DFT results

With DD-PBE0 on HSE06 geometries, we obtain for the Fe_Si defect in quartz (silicon(IV) oxide) [No. 154] (charge 0, spin 2, about C2 symmetry, nucleus: O with 2 Si at 1.61 to 1.62 Å, 3.51 Å from the atom with the most spin, mean of 2 alike) an isotropic ¹⁷O HFCC of -0.31 MHz, an anisotropic ¹⁷O hyperfine coupling constant b (A∥ = a + 2b) of -0.27 MHz, a nuclear quadrupole coupling constant of ¹⁷O of -5.59 MHz and an atomic spin population (Voronoi partitioning) of 0.001 electrons.
Calculations on an isolated slab with 4 metal-atom layers built from bulk P42/nmc Hf0.5Zr0.5O2 in the (100) orientation (indices in the a, b, c = 3.6, 3.6, 5.2 Å setting, Hf/Zr alternating plane by plane, adsorbate-free) with r2SCAN on r2SCAN+rVV10 geometries (remark: not checked against measurements) yield a ΔE_bulk of the parent phase relative to the m-phase (P21/c) of 113.7 meV per cation.
Calculations on SrTiO3 [Pm-3m] (cubic perovskite structure, in shear on (001) along [110], other stresses relaxed) with GGA-PBEsol (remark: in r2SCAN the structure is unstable, or nearly so, even before it's strained) yield a true (Cauchy) shear stress when sheared by 1.4% of 1.60 GPa, a true (Cauchy) shear stress when sheared by 3.5% of 4.01 GPa, a true (Cauchy) shear stress when sheared by 7% of 8.02 GPa, a true (Cauchy) shear stress when sheared by 10.5% of 12.0 GPa, a true (Cauchy) shear stress when sheared by 14% of 16.0 GPa and a true (Cauchy) shear stress when sheared by 17.5% of 20.0 GPa.
With ωB97X-D3(BJ), we obtain for gaseous SnHI⁺ (doublet, cation of: hydridoiodotin) a Sn-H internuclear distance of 1.734 angstrom, a Sn-I internuclear distance of 2.554 angstrom and a θ(H–Sn–I) of 117 deg.
Calculations on a C atom (bonded to H, C and 2 Co) of intact adsorbed dicobalt hexacarbonyl tert-butylacetylene on bare amorphous InGaZnO4 (coverage 0.86 per nm²) with PBEsol ΔSCF on r2SCAN+rVV10 geometries (remark: its lab check passed, but had no case like this; one small patch, and a learned potential made the glass) yield an EB(C 1s) (adsorbate-free surface E_vac = 0, calibrated to one experimental line) of 290.07 eV.
With LAK on r2SCAN geometries, we obtain for an O atom (bonded to 4 In; 3.51 Å from the defect) at interstitial H (charge -1; as a hydroxyl; nearest metals In at 2.6 Å, Ga at 2.6 Å, In at 2.8 Å, In at 2.8 Å and In at 3.1 Å) in amorphous indium gallium oxide with an atomic In:Ga ratio of 3:1 (remark: such values missed their lab check; a learned potential made the glass; it may ionize in a larger cell; metals trap two of the electrons, and in HSE06 such forms are almost never as stable as charge +1; includes a lasting rearrangement of the glass) a ¹⁷O QCC (C_Q) of 1.75 MHz.
Calculations on the reaction [C5HF6O2]* + MoO2Cl2 → Cl* + [C5HF6O2]MoO2Cl* at a full inhibitor layer of hexafluoroacetylacetone (enol) (bound by Hhfac → C5HO2F6* + ½ H2; 2.6 per nm²) on bare (110) face of molybdenum (lateral cell area 1.54 nm², under 10 Pa of gas) with transition-state theory on r2SCAN+rVV10 (remark: not checked against measurements; no saddle was found; the product can fall back, so it assumes a further step that takes 1 s; the products lie above the transition state; with estimated vibrations) yield a log10 of the net turnover frequency in s⁻¹ at 250 °C, neglecting competing reactions of -18.9, a log10 of the net turnover frequency in s⁻¹ at 400 °C, neglecting competing reactions of -17.9 and a log10 of the net turnover frequency in s⁻¹ at 550 °C, neglecting competing reactions of -17.2.
Calculations on the gas-phase reaction CH2CHCHCH2 → CH2CCCH2 + H2 with PBE0-D3(BJ) (remark: the same calculation in ωB97M-V missed its lab check on main-group barriers) yield an activation enthalpy ΔH‡ at 298 K, one step of 465.4 kJ mol⁻¹ and an entropy change on activation at 298 K and 1 bar, one step of 10 J/(mol K).
With LAK, we obtain for Sc3RhC4 [C2/m] (r2SCAN structure, axes c < a < b) a product of bulk resistivity and electron mean free path ρ0λ (constant λ, conductivity averaged over directions) of 40.7 ×10⁻¹⁶ Ω m².
Calculations on decomposition of adsorbed CCHCH2CCCHCHC to adsorbed CCH2CHC and adsorbed CCHCHC on the Ru(0001) surface with harmonic transition-state theory on r2SCAN+rVV10//rev-vdW-DF2 (remark: the same calculation in rev-vdW-DF2 missed its lab check on barriers; close to its periodic image, so may depend on the cell's size) yield a lg(k_fwd/s⁻¹) at 200 °C of 4.2, a lg(k_fwd/s⁻¹) at 300 °C of 5.8, a lg(k_fwd/s⁻¹) at 400 °C of 6.9 and a log10 of the reverse reaction rate per site in s⁻¹ at unit coverages and 300 °C of 0.0.
Calculations on the aqueous equilibrium [Cu(H2O)4]⁺ + I⁻ ⇌ [CuI(H2O)3] + H2O with LC-ωPBE-D3(BJ)/SMD//B3LYP-D4 with no outer waters (remark: the same calculation in ωB97M-V/SMD missed its lab check; the method's mean absolute error on like measurements is 8.8 log units) yield a base-10 logarithm of the binding constant K at 25 °C of 10.1.
With HSE, we obtain for the V_O–Nb_Hf center in m-hafnium(IV) oxide (O site with 4 Hf ligands, mean bond length 2.20 Å, net spin moment 2 μB when the charge is -1 and 1 μB when it is -2) (remark: such energies were too low in their lab check) an optical ionization energy (vertical) for electron detrapping from charge -2 of 1.17 eV.